Q: What does r2SCAN give for a hydrogen interstitial defect next to molybdenum replacing tungsten in 2H-WS₂ (2H polytype, at the measured lattice, charge -1, Cs symmetry, local vibrational mode: the 2nd highest of 4, a bend or wag of H across its bond to S)?
A: The fractional contribution of the defect's hydrogen atom to the kinetic energy of the mode is 0.98, the mode kinetic energy fraction on S at 1.45 Å from the defect's H is 0.02 and the polar angle θ of the displacement relative to c (defect H) is 37 °.

Task: estimate the PBE0-D3(BJ)/SMD//B3LYP-D4 result for the oxidation of the Si–Ge bond in the SiGe cluster model SiH₂(GeH₃)-GeH₃ by H₂O₂ in aqueous solution (2 further explicit waters, etchant at 1 mol/L, an alternative to the lowest path found, one-step oxidation) (remark: this method missed its lab check; ωB97M-V's barriers for Ge and SiGe are far above those from measured etch rates).
Answer: activation free energy at 25 °C (largest rise from the reactants or any earlier minimum) 124.4 kJ/mol